Simulation summary

Compound  Space group  System  Functional  Remark  Result
Pt$_{8}$Te$_{3}$Se$_{5}$  Cm  -  vdW-DF-cx  doubtful: it includes the strain energy of another functional's geometry  mixing enthalpy with respect to R$\bar{3}$m PtTe and R$\bar{3}$m PtSe -0.268 meV/atom
MgTa2S4  Imm2  N substituting for S (4-fold site), 1 in 20  r²SCAN  -  lattice parameter a 3.334 Å; unit-cell parameter b 13.36 Å; length of lattice vector c 5.718 Å; average nearest-neighbor distance at the 4-coordinate dopant site 2.073 Å; atomic volume change ΔΩ/Ω$_{0}$ -0.771 %
Ba3FeSb2O6  P-3m1  (10-10) surface, 5.0 Å film  r²SCAN  not the ground state  net magnetic moment μ 0.33 μ_B/atom
CoCuK$_{2}$H$_{6}$  -  (11$\bar{2}$0)-oriented film, thickness ≈ 11 Å, indices referred to the ordered cell, F substituted for the outermost H  HISS  -  calculated direct band gap 2.759 eV
Cu3P2O8  R3  -  GGA-PBEsol  not the ground state  calculated widest gap in the density of states around E$_{F}$ 2.351 eV; calculated energy gap between occupied and unoccupied states 0.281 eV
CaHf4Zn5  P4/mmm  (101) surface, 13.0 Å film  r2SCAN-L  -  vacuum work function 3.77 eV
Pd$_{2}$PtFe$_{3}$  Pmmm  neutral iron-on-platinum antisite defect (FePt), vs. pure elements, 36 atoms/cell  SevenNet-l3i5 (machine-learned potential)  -  formation energy 1.18 eV
NbPt2  I4/mmm  (110) surface, 11.9 Å film  HISS  -  vacuum work function 4.94 eV
MnV$_{3}$Zn$_{2}$O$_{8}$  C2/m  neutral oxygen vacancy defect ($\mathrm{Va_{O}}$) (site 3 of 3), supercell of 28 atoms  GGA-PBEsol  -  mean outward relaxation of the nearest neighbours around the defect -0.224 Å; largest displacement of a host atom 0.490 Å
Na$_{3}$Cs$_{3}$As$_{2}$  R$\bar{3}$m  neutral cesium vacancy defect (VCs) (13-fold site), vs. pure elements, 32 atoms/cell  r²SCAN  -  formation energy 1.47 eV
WRu2Si  P4/mmm  -  HSE  -  calculated E$_{g}$ 0.00 eV
ZnSrCl$_{4}$  C2/c  -  WC  -  calculated widest gap in the density of states around E$_{F}$ 4.364 eV; calculated energy gap between occupied and unoccupied states 4.364 eV